DFT results

C8Nb4Ta3V [Cm] | RPBE | density of states within about 0.4 eV of the Fermi energy 0.743 states/eV per atom
HfN3TiZr [P3m1], Sn(Hf) defect, site fraction 1/4 | optB88-vdW | density of states within about 0.4 eV of the Fermi energy 0.359 states/eV per atom
ThCr2Si2-type As2BaCo2 [I4/mmm], Zn(Co) defect, dopant: Zn, 25% | GGA-PBEsol | density of states within about 0.4 eV of the Fermi energy 0.801 states/eV per atom | spin polarisation in the vicinity of the Fermi level -4.94 % | total spin moment ms of the cell 1.873 μB | largest single-site spin moment (m_max) 0.658 μB
CNNbTi [R3m] | optB86b-vdW | density of states within about 0.4 eV of the Fermi energy 0.349 states/eV per atom
L12 NiPt3 [Pm-3m], Zn(Pt) defect, dopant: Zn, 16.7% | r²SCAN | density of states within about 0.4 eV of the Fermi energy 0.820 states/eV per atom | spin polarisation in the vicinity of the Fermi level -35.09 % | largest single-site spin moment (m_max) 0.900 μB
CRuTiV [P-3m1] | r²SCAN | density of states within about 0.4 eV of the Fermi energy 0.660 states/eV per atom | G_Hill 68.34 GPa | Young's modulus E in the Hill approximation 187.4 GPa | stiffness matrix element C11 416.7 GPa | stiffness matrix element C12 160.2 GPa | stiffness matrix element C13 143.6 GPa
As4NiPt [P21/c] | r²SCAN | density of states within about 0.4 eV of the Fermi energy 0.155 states/eV per atom
PtSi2Ti [Pm], neutral V(Si) defect (site 1 of 8), 32-atom host supercell | GGA-PBE | density of states within about 0.4 eV of the Fermi energy 0.641 states/eV per atom
Mo3NbS8 [P-6m2], neutral V(Mo) defect (site 1 of 2), 36-atom host supercell | GFN1-xTB (tight binding) (remark: doubtful: it relaxed to a cell whose proportions differ from the given one's by over 8%) | density of states within about 0.4 eV of the Fermi energy 0.455 states/eV per atom
RuSiW [P31m], Ge(Si) defect (3-fold site), site fraction 1/9 | r²SCAN+SOC (remark: doubtful: the average over energy may be far from the value at the Fermi level itself, and can even change the other way) | density of states within about 0.4 eV of the Fermi energy 0.789 states/eV per atom
C3Ta2Zr [P2/m] | r²SCAN | density of states within about 0.4 eV of the Fermi energy 0.286 states/eV per atom
PdS4Se2Ta2 [Cm], Hf(Ta) defect (next to 3 S and 4 Se), dopant: Hf, 25% | optB88-vdW (remark: doubtful) | density of states within about 0.4 eV of the Fermi energy 0.229 states/eV per atom